DFT results

Crystal	Space group	Theory	Result
Ba1 H6 Y3	P-3m1	r2SCAN	ρ 4.44 g cm⁻³; energy of cohesion 3.49 eV/atom
B4 F13 Li1	P1	evGW0	calculated band gap 14.9 eV
Cs2 O3 Te1 W1	Cmc21	r2SCAN+rVV10	calculated lowest direct bandgap 2.96 eV
Rh1 Si1 Y1	P-62m	r2SCAN	calculated band gap 0.0 eV
Al3 Mn2	P4132	r2SCAN	highest magnetic moment on any atom 2.67 μB; magnetization 0.00 T; magnitude of the spin polarization at the Fermi level 0.0 %; FM stabilisation energy against the most favourable competing order -131 meV per magnetic atom
LuYF6	P21/m	r2SCAN	ρ 6.69 g cm⁻³; signed distance to the hull of all other phases (positive above) 1 meV atom⁻¹; energy of cohesion 6.15 eV/atom
Ca1 Cr1 F6 Na1	P-31c	PBEsol	enthalpy of formation -3.1 eV/atom
H2 O2 Sr1	Pnma	r2SCAN	high-frequency dielectric constant ε_∞ (r2SCAN) 2.66